clean wurtzite ZnO(10-10) surface, recoil ejection of Zn from the surface, single trajectory, 9.671 eV given to the Zn 0.34 Å lower than the top atom of the slab (3 Zn-O bonds to the surface), directed 25° off the outward normal along a random unobstructed azimuth, 1.34 nm² lateral cell, 0 K; r2SCAN molecular dynamics; rise of the Zn (at 141.49 fs) 3.53 Å; rise of the Zn (at 180.09 fs) 4.01 Å